Computed values

Formula & Method & Remark & Lattice thermal conductivity κ$_L$ at 300 K [W m-1 K-1] \\
\hline
amorphous Fe-Co-Zr alloy (34 at.% Co and 13 at.% Zr, balance Fe) & r2SCAN & a learned potential made the glass; some cells are partly ordered; this method failed its lab check & 0.83 \\
amorphous Fe-Co-B-P alloy (28 at.% Co, 19 at.% B and 12 at.% P, balance Fe) & r2SCAN & a learned potential made the glass; this method failed its lab check & 0.83 \\